First-principles data

Formula & Case & Method & Remark & Change in Griffith work of interfacial separation per solute atom (Rice-Wang, negative if embrittling), solute on the ruthenium fracture surface [eV] & Δ(2γ_int), solute on the Ru fracture surface [J/m2] \\
\hline
interfacial Mg at coincident Ru(0001)/w-AlN(000-1) (N-terminated) & one solute atom per 0.76 nm², matched at 4:3 surface cells, rotated by 30°, AlN strained by 0.5% and 0.5% & r²SCAN & this method missed its lab check; an idealized interface, with no sites tried inside the AlN & 0.06 & 0.01 \\